DFT results

According to PET-OMat-S (machine-learned potential), ScIn₂GaO₆ in No. 187 has a modulus of rigidity (Hill average) of 64.71 GPa, an E_Hill of 170.8 GPa, a single-crystal elastic constant C11 of 246.4 GPa, a single-crystal elastic constant C12 of 141.8 GPa, a single-crystal elastic constant C13 of 101.3 GPa and a single-crystal elastic constant C33 of 240.8 GPa.
At the PET-OMat-S (machine-learned potential) level, RuPt5 in Cmmm shows a modulus of rigidity (Hill average) of 78.25 GPa, an E_Hill of 211.7 GPa, a polycrystalline Poisson's ratio ν (Hill average) of 0.353, a polycrystalline longitudinal sound velocity of 4.202 km s⁻¹, an aggregate shear-wave velocity VS of 2.005 km s⁻¹ and a θD^el of 270.4 K.
At the SevenNet-l3i5 (machine-learned potential) level, YCuSnS₃ in No. 40 shows a modulus of rigidity (Hill average) of 17.74 GPa, an E_Hill of 46.31 GPa, a polycrystalline Poisson's ratio ν (Hill average) of 0.305, a polycrystalline longitudinal sound velocity of 3.701 km s⁻¹, an aggregate shear-wave velocity VS of 1.960 km s⁻¹ and a θD^el of 232.7 K.
At the PET-MAD-S 1.6 (machine-learned potential) level, Pt₆CdAg₃ in No. 6 shows a modulus of rigidity (Hill average) of 50.92 GPa, an E_Hill of 138.7 GPa, a largest normal-mode wavenumber at the simulation cell's Brillouin-zone center of 205.9 cm-1, a mixing energy relative to Pt₃Ag₂ and Pt₃Cd₂ in the R3̄m structure of -8.953 meV/atom, a polycrystalline Poisson's ratio ν (Hill average) of 0.361 and a polycrystalline longitudinal sound velocity of 3.765 km s⁻¹.
According to PET-OMAD-S (machine-learned potential), Ir₃Si₂Al in No. 123 has a modulus of rigidity (Hill average) of 86.03 GPa, an E_Hill of 230.8 GPa, a single-crystal elastic constant C11 of 417.1 GPa, a single-crystal elastic constant C12 of 117.3 GPa, a single-crystal elastic constant C13 of 189.2 GPa and a single-crystal elastic constant C33 of 352.1 GPa.
According to PET-OMAD-S (machine-learned potential), SrPtCu4 in P-6m2 has a modulus of rigidity (Hill average) of 43.95 GPa, an E_Hill of 115.8 GPa, a single-crystal elastic constant C11 of 146.3 GPa, a single-crystal elastic constant C12 of 74.27 GPa, a single-crystal elastic constant C13 of 79.54 GPa and a single-crystal elastic constant C33 of 205.7 GPa.
According to DFT (PBEsol), Sr₂LuSbO₆ in No. 12 has a modulus of rigidity (Hill average) of 72.01 GPa, an E_Hill of 185.7 GPa, a polycrystalline Poisson's ratio ν (Hill average) of 0.289, a polycrystalline longitudinal sound velocity of 5.925 km s⁻¹ and an aggregate shear-wave velocity VS of 3.227 km s⁻¹.
According to SevenNet-0 (machine-learned potential), trirutile zinc tantalate has a modulus of rigidity (Hill average) of 74.44 GPa, an E_Hill of 196.5 GPa, a single-crystal elastic constant C11 of 231.3 GPa, a single-crystal elastic constant C12 of 153.8 GPa, a single-crystal elastic constant C13 of 137.9 GPa and a single-crystal elastic constant C33 of 324.8 GPa.
At the PET-OMat-S (machine-learned potential) level, Y2Mn3NiGe4 in C222 shows a modulus of rigidity (Hill average) of 52.72 GPa, an E_Hill of 134.3 GPa, a largest normal-mode wavenumber at the simulation cell's Brillouin-zone center of 286.3 cm-1, a mixing energy relative to YMn₂Ge₂ and YNi₂Ge₂ in the I4/mmm structure of 22.90 meV/atom, a polycrystalline Poisson's ratio ν (Hill average) of 0.273 and a polycrystalline longitudinal sound velocity of 4.966 km s⁻¹.
According to r2SCAN meta-GGA, Ag₂FeSiS₄ in No. 42 has a modulus of rigidity (Hill average) of 19.93 GPa, an E_Hill of 54.44 GPa, a largest normal-mode wavenumber at the simulation cell's Brillouin-zone center of 497.2 cm-1, a largest local magnetic moment (spin contribution) of 3.369 μ_B, a polycrystalline Poisson's ratio ν (Hill average) of 0.366 and a polycrystalline longitudinal sound velocity of 4.689 km s⁻¹.
At the Stillinger-Weber (force field) level, CdHgZn2Te4 in P-42m shows a modulus of rigidity (Hill average) of 18.30 GPa, an E_Hill of 48.64 GPa, a single-crystal elastic constant C11 of 67.95 GPa, a single-crystal elastic constant C12 of 40.70 GPa, a single-crystal elastic constant C13 of 36.32 GPa and a single-crystal elastic constant C33 of 64.99 GPa.
At the HSE06 hybrid DFT level, TiMg₂ in No. 191 shows a modulus of rigidity (Hill average) of 41.95 GPa, an E_Hill of 103.1 GPa, a single-crystal elastic constant C11 of 124.4 GPa, a single-crystal elastic constant C12 of 33.51 GPa, a single-crystal elastic constant C13 of 31.73 GPa and a single-crystal elastic constant C33 of 126.3 GPa.